Computed values

We ran LDA on MgMn6SnGe5 (No. 187) and found that its average DOS within approximately ±0.4 eV of the Fermi level is 0.756 states/eV per atom, its near-EF spin polarization is -0.47 % and its largest local spin magnetic moment μ_spin is 2.005 Bohr magnetons.
When a neutral gold vacancy defect in Ba2PtAuAs2 (No. 187) (24-atom cell) is calculated with PBEsol (remark: doubtful), the average DOS within approximately ±0.4 eV of the Fermi level is 0.428 states/eV per atom.
We ran AM05 on TiCrN2 (P-6) and found that its average DOS within approximately ±0.4 eV of the Fermi level is 0.417 states/eV per atom and its largest local spin magnetic moment μ_spin is 0.020 Bohr magnetons.
When Sc2MnAlC (No. 123) is calculated with LDA, the average DOS within approximately ±0.4 eV of the Fermi level is 0.456 states/eV per atom.
We ran optB88-vdW on neutral zirconium on the platinum site in ZrPtSe3Te (No. 156) (24-atom cell) and found that its average DOS within approximately ±0.4 eV of the Fermi level is 0.253 states/eV per atom.
When lithium substituting for nickel in Fe2CoNi (No. 123) (12.5% Li) is calculated with PBE, the average DOS within approximately ±0.4 eV of the Fermi level is 0.977 states/eV per atom, the near-EF spin polarization is -63.30 %, the total magnetic moment per cell is 60.3 Bohr magnetons and the largest local spin magnetic moment μ_spin is 2.673 Bohr magnetons.
When neutral platinum on the sodium site (15-fold site) in Na4RuPtSb4 (No. 2) (30-atom cell) is calculated with BLYP, the average DOS within approximately ±0.4 eV of the Fermi level is 0.484 states/eV per atom.
We ran LAK on a neutral titanium vacancy defect (site 1 of 2) in ZrTi3Si8 (No. 8) (24-atom cell) and found that its average DOS within approximately ±0.4 eV of the Fermi level is 0.280 states/eV per atom.
When P substituting for As in tetragonal BaFe2As2 (I4/mmm) (1 in 10) is calculated with PBEsol, the average DOS within approximately ±0.4 eV of the Fermi level is 0.721 states/eV per atom.
When Nb2SiN (No. 38) is calculated with r2SCAN+rVV10, the average DOS within approximately ±0.4 eV of the Fermi level is 0.421 states/eV per atom.
When Mo4CoPtNi2 (No. 123) is calculated with LDA, the average DOS within approximately ±0.4 eV of the Fermi level is 0.959 states/eV per atom and the largest local spin magnetic moment μ_spin is 0.000 Bohr magnetons.
We ran PBEsol on gallium substituting for nickel in PtNiAl2 (No. 31) (25% Ga) and found that its average DOS within approximately ±0.4 eV of the Fermi level is 0.333 states/eV per atom.
We ran PBE on V substituting for Cr in Cr3Si (Pm-3n) (1 in 24) and found that its average DOS within approximately ±0.4 eV of the Fermi level is 0.667 states/eV per atom.
We ran r2SCAN+D3(BJ) on Br substituting for Te (site 7 of 8) in MoW3Te8 (Pm) (12.5% Br) and found that its average DOS within approximately ±0.4 eV of the Fermi level is 0.246 states/eV per atom.
We ran PBE on NbMoSe4 (No. 187) and found that its average DOS within approximately ±0.4 eV of the Fermi level is 0.397 states/eV per atom.
When sulfur substituting for nitrogen in TaN (No. 194) (25% S) is calculated with PBE, the average DOS within approximately ±0.4 eV of the Fermi level is 0.333 states/eV per atom.
We ran LAK on antimony substituting for germanium in Pd2GeSi (No. 31) (under -3% of biaxial strain in the (010) plane (on the ordered crystal's own axes), 25% Sb) and found that its average DOS within approximately ±0.4 eV of the Fermi level is 0.265 states/eV per atom.
We ran revTPSS on Si substituting for Sb (next to 3 Ge and 1 Hg) in HgGeSb2 (R3m) (7.14% Si) and found that its average DOS within approximately ±0.4 eV of the Fermi level is 0.337 states/eV per atom.
When Hf2ZrN2 (No. 166) is calculated with WC, the average DOS within approximately ±0.4 eV of the Fermi level is 0.422 states/eV per atom.
When Nb4Sn4S11ClSe4 (No. 156) is calculated with PBE (remark: doubtful), the average DOS within approximately ±0.4 eV of the Fermi level is 0.360 states/eV per atom.
When a neutral S vacancy (site 2 of 4) in Sn4S5Te3 (Cm) (24-atom cell) is calculated with PBE, the average DOS within approximately ±0.4 eV of the Fermi level is 0.259 states/eV per atom.
When rhodium substituting for nickel in CoPt2NiAl4 (No. 38) (under +1.5% of biaxial strain in the (001) plane (on the ordered crystal's own axes), 1 in 4) is calculated with AM05, the average DOS within approximately ±0.4 eV of the Fermi level is 0.479 states/eV per atom.
When germanium substituting for silicon in FeB-type TiSi (No. 62) (12.5% Ge) is calculated with PBEsol, the average DOS within approximately ±0.4 eV of the Fermi level is 0.403 states/eV per atom.
When platinum substituting for silver (site 3 of 4) in AuAg9In2 (No. 123) (11.1% Pt) is calculated with r2SCAN+rVV10, the average DOS within approximately ±0.4 eV of the Fermi level is 0.301 states/eV per atom.